At the r2SCAN level, W2BSi (No. 187) shows an elastic constant C13 of 198.7 GPa, an elastic constant C33 of 501.5 GPa, an elastic constant C44 of 204.0 GPa, a Drude plasma energy (mean over directions) of 4.686 eV, a Drude plasma energy (in the basal plane) of 4.149 eV and a Drude plasma energy (along c) of 5.606 eV.
At the r2SCAN level, Hf2CuAl (P4/mmm) (on the lattice of Ti2CuAl) shows an elastic constant C13 of 178.3 GPa, an elastic constant C33 of 298.8 GPa, an elastic constant C44 of 131.7 GPa, a Drude plasma energy (mean over directions) of 4.769 eV, a Drude plasma energy (in the basal plane) of 5.237 eV and a resistivity times mean free path, ρλ (mean over directions) of 12.19 10⁻¹⁶ Ω m².
According to PBEsol, HfMoN2 (No. 187) has an elastic constant C13 of 222.7 GPa, an elastic constant C33 of 503.8 GPa, an elastic constant C44 of 115.3 GPa, a Drude plasma energy (mean over directions) of 4.071 eV, a Drude plasma energy (in the basal plane) of 4.270 eV and a Drude plasma energy (along c) of 3.641 eV.
According to r2SCAN, NbMo2 (No. 164) has an elastic constant C13 of 191.7 GPa, an elastic constant C33 of 318.1 GPa, an elastic constant C44 of 120.4 GPa, a Drude plasma energy (mean over directions) of 7.959 eV, a Drude plasma energy (in the basal plane) of 7.902 eV and a Drude plasma energy (along c) of 8.072 eV.